Task: estimate the DFT (LDA) result for Sb incorporated on the Ge sublattice (Sb_Ge) (site 2 of 2) in Ge2Bi2Te5 (No. 160) (substitution level 1/8).
Answer: theoretical energy gap between occupied and unoccupied states 0.000 eV

Task: estimate the DFT (r2SCAN) result for Mo incorporated on the Hg sublattice (Mo_Hg) in stannite Cu2HgGeS4 (substitution level 1/4) (remark: doubtful: the moment doesn't fit the electron count, so bands are partly filled on this k-mesh).
Answer: total spin moment ms of the cell 1.804 μ_B and maximum local spin moment 0.924 μ_B

Task: estimate the DFT-PBEsol result for Ti2VPd8(100) (No. 12) (13.1 Å thin film).
Answer: electron work function 3.7 eV

Task: estimate the hybrid DFT (HSE06) result for a neutral Au vacancy in K2AuAgO4 (Amm2) (32-atom cell, from the pure elements).
Answer: ΔEf 4.5 eV

Q: What does DFT-PBEsol give for Cd incorporated on the Cr sublattice (Cd_Cr) (8-fold site) in Cr4VTe8 (No. 164) (substitution level 1/8)?
A: The DOS within ~0.4 eV of EF is 0.560 states/eV per atom, the spin polarization near the Fermi level is 60.34 %, the total spin moment ms of the cell is 23.05 μ_B and the maximum local spin moment is 2.933 μ_B.

Task: estimate the DFT-PBEsol result for Cl incorporated on the Se sublattice (Cl_Se) (next to 3 Cr and 1 Cu) in CuInCr4Se8 (No. 119) (substitution level 1/16).
Answer: DOS within ~0.4 eV of EF 0.280 states/eV per atom, spin polarization near the Fermi level 36.35 %, total spin moment ms of the cell 24.09 μ_B and maximum local spin moment 2.979 μ_B

Q: What does DFT-PBEsol give for V5Ni (No. 65) (remark: without LO-TO splitting)?
A: The highest-frequency Γ mode without LO–TO splitting is 305 cm^-1.

Task: estimate the hybrid DFT (HSE06) result for a neutral N monovacancy (V_N) (site 4 of 8) in Y3Sc2In3N8 (No. 8) (32-atom supercell, referenced to the pure elements) (remark: doubtful: it includes the strain energy of another functional's geometry).
Answer: ΔEf 2.7 eV